{"formula": "β-K2SO4-type K₂O₄Se", "xc": "r²SCAN", "remark": "has imaginary modes", "max. polar LO freq. [cm^-1]": 928}
{"formula": "CuS₂Y", "sg": "No. 10", "xc": "r²SCAN", "max. polar LO freq. [cm^-1]": 333}
{"formula": "BaZnB2O5", "sg": "C2", "xc": "r²SCAN", "max. polar LO freq. [cm^-1]": 1472}
{"formula": "ordered Mg₀.₅Hg₀.₅Se", "sg": "No. 31", "xc": "r2SCAN and r2SCAN+rVV10", "max. polar LO freq. [cm^-1]": 315}
{"formula": "CKN", "sg": "No. 59", "xc": "r²SCAN", "max. polar LO freq. [cm^-1]": 2143}
{"formula": "pyrite-type CdO₂", "xc": "r²SCAN", "max. polar LO freq. [cm^-1]": 402}
{"formula": "AsCaMg₂Sb", "sg": "No. 156", "xc": "r2SCAN and r2SCAN+rVV10", "max. polar LO freq. [cm^-1]": 286}
{"formula": "La₂O₆TiZn", "sg": "No. 14", "xc": "r²SCAN", "max. polar LO freq. [cm^-1]": 660}
{"formula": "AuO₆PtTe", "sg": "No. 15", "xc": "r2SCAN and HSE06", "max. polar LO freq. [cm^-1]": 668}
{"formula": "Sr4BiNTe", "sg": "I4mm", "xc": "r2SCAN and r2SCAN+rVV10", "max. polar LO freq. [cm^-1]": 375}
{"formula": "AgBaF₅", "sg": "No. 2", "xc": "r²SCAN", "max. polar LO freq. [cm^-1]": 617}
{"formula": "AuCsSe₃", "sg": "No. 15", "xc": "r2SCAN and r2SCAN+rVV10", "max. polar LO freq. [cm^-1]": 237}
{"formula": "beta-AlCaF₆Na", "xc": "r²SCAN", "max. polar LO freq. [cm^-1]": 675}
{"formula": "AlF₄H₄N", "sg": "No. 135", "xc": "r2SCAN and r2SCAN+rVV10", "max. polar LO freq. [cm^-1]": 3361}
{"formula": "AlAs₂O₇Rb", "sg": "No. 2", "xc": "r²SCAN", "max. polar LO freq. [cm^-1]": 998}
{"formula": "O₂SSr₂TeZn₂", "sg": "No. 156", "xc": "r²SCAN", "max. polar LO freq. [cm^-1]": 601}